Calculated properties

| formula | space group | system | theory | remark | energy difference ΔE with respect to the C2/m phase [meV/atom] |
|---|---|---|---|---|---|
| MoAs2 | C2/m | started as C2 | LAK | doubtful: it includes the strain energy of another functional's geometry | -0.01 |
| S1 Se1 Si1 | Ima2, No. 46 | - | r2SCAN+D3(BJ) | - | 3.29 |
| Al1 Nb1 O4 | I4<sub>1</sub>md, No. 109 | - | SCAN | doubtful: it includes the strain energy of another functional's geometry | 58.32 |